First-principles data

According to PBEsol, Ba2Cu2O3 [P-1] has a volume of 20.5 Å³/atom. At the HSE06 level, neutral interstitial N in Y3PdAuAgIn3 [P3, #143] (27-atom cell, from the pure elements) (remark: doubtful: it includes the strain energy of another functional's geometry) shows a formation energy of 0.15 eV. At the rVV10 level, MgPb2I6 [C2/m, #12] shows an electron effective mass of 0.37 m_e. At the vdW-DF2 level, a neutral Ta-on-Nb antisite (site 1 of 2) in TaNb2MoS8 [Cm, #8] (24-atom cell) shows a density of states within about 0.4 eV of the Fermi level of 0.591 states/eV per atom. According to PBE0, a neutral Sn-on-Ge antisite (next to 4 Si) in SnSi5Ge6 [P2] (24-atom cell) has a calculated widest gap near the Fermi level of 1.490 eV and a calculated gap between filled and empty levels of 1.490 eV. According to HSE06, CuAgTlAlS4 [I-4] has a volume of 21.8 Å³/atom. At the r²SCAN+SOC level, substitutional Hf on the Ta site in TaWMo4Al2 [R-3m, #166] (1 in 4) shows a density of states within about 0.4 eV of the Fermi level of 0.912 states/eV per atom. According to PET-MAD-S 1.6+D3(BJ) (machine-learned potential), the (010) SrCa5S6 surface [C2/m, #12] (12.1 Å film) has a surface energy of 1.22 J/m2. At the MEAM (force field) level, V3Ni2 [I4/mmm, #139] shows an elastic constant C11 of 275.8 GPa, an elastic constant C12 of 118.7 GPa, an elastic constant C13 of 136.7 GPa, an elastic constant C33 of 353.8 GPa and an elastic constant C44 of 69.77 GPa. At the HSE06 level, substitutional Zn on the Mg site (next to 3 Se and 1 Te) in Mg2Cd4Se3Te3 [Cm, #8] (1 in 6) shows a substitution energy of 1.24 eV. At the LAK level, a neutral Mo-on-Zr antisite in Zr2MoRh [Fm-3m, #225] (32-atom cell, from the pure elements) (remark: doubtful: it includes the strain energy of another functional's geometry) shows a formation energy of 0.26 eV. At the r²SCAN-L level, the (11-20) surface of InAlSe2 [R3m] (9.3 Å film) (remark: doubtful: it includes the strain energy of another functional's geometry) shows a surface energy of 0.26 J/m2. At the HSE06 level, Y8SbB18 [R3m, #160] (middle pair) (remark: doubtful: it includes the strain energy of another functional's geometry) shows an interaction energy of the pair (negative for attraction) of 0.608 eV. According to r2SCAN, substitutional P on the Te site (site 3 of 3) in Y8Sb3Te4 [C2/m, #12] (1 in 8) has a substitution energy of -0.88 eV. At the r²SCAN+SOC level, LuCuSi [P63/mmc] shows a density of states within about 0.2 eV of the Fermi level of 0.338 states/eV per atom. According to r²SCAN+D3(BJ), substitutional Pb on the As site (3-fold site) in As3Se2 [R-3m, #166] (1 in 21) has a lattice constant a of 3.793 Å, a lattice constant c of 28.00 Å, a mean distance from the doped site to its 3 nearest neighbours of 2.811 Å and a change in volume per atom of 3.668 %. According to HSE12, Zr substituting for V in Sc2VNi9 [P4/mmm] (1 in 4) has a density of states within about 0.4 eV of the Fermi level of 0.261 states/eV per atom. According to r2SCAN, the neutral Bi vacancy in a sheet of bismuth selenobromide (BiSeBr) (36-atom cell) (remark: doubtful) has an ionization potential of 6.85 eV. At the PBEsol level, substitutional Pt on the Fe site (next to 8 Fe) in Fe3Ge [Fm-3m, #225] (8.33% Pt) shows a lattice constant a of 5.698 Å, a mean distance from the doped site to its 8 nearest neighbours of 2.513 Å and a change in volume per atom of 3.553 %. According to PBEsol, the (11-20) CaHgBr2 surface [R-3m, #166] (6.2 Å film) has a surface energy of 0.25 J/m2. At the r2SCAN level, Rb4CdZnSn2 [C2/m, #12] shows a formation energy of -0.26 eV/atom. According to PBEsol, La3Pd [Pnma, #62] has a volume of 30.2 Å³/atom. At the HSE06 level, substitutional Bi on the Sn site (site 2 of 3) in ordered Sn0.3Ge0.1Si0.6 [R3m, #160] (1 in 12) shows a substitution energy of 1.20 eV. According to HISS, the (100) ordered AlP0.6As0.4 surface [C2, #5] (17.6 Å film) has an electron affinity of 4.51 eV.